Task: estimate the ωB97M-V/SMD//B3LYP-D4 result for the second transition state in the aqueous cleavage of the Si-Si bond of Si(SiH3)2F-SiH3 (a cluster model of silicon) by water (3 further explicit waters, in pure water, associative path; at this point: Si-Si breaks and 2 H transfers).
Answer: Si-Si Wiberg bond order (bond to the leaving group) 0.06, intrinsic atomic orbital charge on the central Si 1.10 e and intrinsic atomic orbital charge on the leaving Si -0.24 e

Task: estimate the ωB97M-V/SMD//B3LYP-D4 result for the first intermediate in the aqueous cleavage of the Si-Si bond of SiH2(SiH3)-SiH3 (a cluster model of silicon) by NH2O⁻ (3 further explicit waters, etchant at 1 mol/L, associative path; at this point: adduct).
Answer: Si-Si Wiberg bond order (bond to the leaving group) 0.97, intrinsic atomic orbital charge on the central Si 0.37 e, intrinsic atomic orbital charge on the leaving Si 0.33 e and Si-O Wiberg bond order (new bond) 0.33

Q: What does ωB97M-V/SMD//B3LYP-D4 give for the second transition state in the aqueous cleavage of the Si-Si bond of Si(SiH3)2F-SiH3 (a cluster model of silicon) by HF2⁻ (3 further explicit waters, etchant at 1 mol/L, associative path; at this point: Si-F forms, Si-Si breaks and 2 H transfers)?
A: The Si-Si Wiberg bond order (bond to the leaving group) is 0.06, the intrinsic atomic orbital charge on the central Si is 1.13 e, the intrinsic atomic orbital charge on the leaving Si is -0.26 e and the Si-F Wiberg bond order (forming bond) is 0.06.

Q: What does ωB97M-V/SMD//B3LYP-D4 give for the first transition state in the aqueous oxidation of the Si-Si bond of SiH(OSiH3)(SiH3)-SiH3 (a cluster model of silicon's native oxide) by peracetic acid (3 further explicit waters, etchant at 1 mol/L, multistep oxidation; at this point: Si-O forms and 2 H transfers)?
A: The Si-Si Wiberg bond order (bond to the leaving group) is 0.95, the intrinsic atomic orbital charge on the central Si is 0.70 e, the intrinsic atomic orbital charge on the leaving Si is 0.34 e and the Si-O Wiberg bond order (forming bond) is 0.30.

Task: estimate the ωB97M-V/SMD//B3LYP-D4 result for water-solvated SiH$_{2}$(OH)-SiH$_{2}$OH (reactant, before attack at the bond written as a dash).
Answer: Si-Si Wiberg bond order (bond to the leaving group) 0.94, intrinsic atomic orbital charge on the central Si 0.86 e, intrinsic atomic orbital charge on the leaving Si 0.82 e, HOMO energy -9.761 eV and LUMO energy (may be a diffuse state) 0.737 eV

Q: What does ωB97M-V/SMD//B3LYP-D4 give for the first intermediate in the aqueous cleavage of the Si-Si bond of Si(SiH3)F2-SiH3 (a cluster model of silicon) by water (3 further explicit waters, in pure water, associative path; at this point: adduct)?
A: The Si-Si Wiberg bond order (bond to the leaving group) is 0.92, the intrinsic atomic orbital charge on the central Si is 1.18 e, the intrinsic atomic orbital charge on the leaving Si is 0.32 e and the Si-O Wiberg bond order (new bond) is 0.65.

Q: What does ωB97M-V/SMD//B3LYP-D4 give for the first transition state in the aqueous oxidation of the Si-Si bond of Si(GeH3)2(OH)-SiH3 (a cluster model of SiGe) by HO2⁻ (3 further explicit waters, etchant at 1 mol/L, multistep oxidation; at this point: Si-O forms)?
A: The Si-Si Wiberg bond order (bond to the leaving group) is 0.94, the intrinsic atomic orbital charge on the central Si is 0.67 e, the intrinsic atomic orbital charge on the leaving Si is 0.36 e and the Si-O Wiberg bond order (forming bond) is 0.17.

Task: estimate the ωB97M-V/SMD//B3LYP-D4 result for the first transition state in the aqueous cleavage of the Si-Si bond of SiH3-SiH3 (a cluster model of silicon) by OH⁻ with N(CH3)4⁺ (3 further explicit waters, etchant at 1 mol/L, its parts already together, associative path; at this point: Si-O forms).
Answer: Si-Si Wiberg bond order (bond to the leaving group) 1, intrinsic atomic orbital charge on the central Si 0.44 e, intrinsic atomic orbital charge on the leaving Si 0.37 e and Si-O Wiberg bond order (forming bond) 0.16